Q: What does DFT (r2SCAN) give for BaCaAu2As2 (space group P-3m1) (remark: doubtful: it includes the strain energy of another functional's geometry)?
A: The energy of formation is -1.05 eV/atom.

Q: What does DFT (r2SCAN) give for the (001) surface plane of AuSb (gold antimonide) (space group Pnma, No. 62) (thickness t = 11.2 Å) (remark: doubtful)?
A: The work function is 4.94 eV.

Task: estimate the SevenNet-l3i5 (machine-learned potential) result for the (100) surface plane of Na₂PtS₂ (sodium platinum sulfide) (space group Cmc2₁, No. 36) (thickness t = 3.6 Å).
Answer: surface energy 0.65 J/m2

Task: estimate the PET-OMAD-S (machine-learned potential) result for a neutral Nb-on-Y antisite in Y₂TiNbGe₂ (yttrium titanium niobium germanide) (space group P-4m2, No. 115) (supercell size: 24 atoms, reference: pure elements).
Answer: defect formation energy 1.19 eV

Task: estimate the DFT (LDA) result for HfPdCuGa intermetallic (space group F-43m, No. 216).
Answer: density of states within about 0.2 eV of the Fermi level 0.361 states/eV per atom and mean Fermi velocity 5.233 10⁵ m/s

Task: estimate the hybrid DFT (HSE06) result for the (110) surface plane of Li₈Pb₃ intermetallic (space group C2/m, No. 12) (thickness t = 4.0 Å) (remark: doubtful: it includes the strain energy of another functional's geometry).
Answer: surface energy 0.57 J/m2

Task: estimate the rVV10 result for Bi incorporated on the Se sublattice (next to 3 Mo) in WMo₃S₄Se₄ (space group Pmm2, No. 25) (1 out of 8).
Answer: net spin moment of the cell 0.936 μB and largest spin moment on one atom 0.140 μB

Task: estimate the HSE06+D3(BJ) result for Hf incorporated on the In sublattice (6-fold site) in In₃Se₄ (indium selenide) (space group R-3m, No. 166) (1 out of 12).
Answer: substitution energy -0.68 eV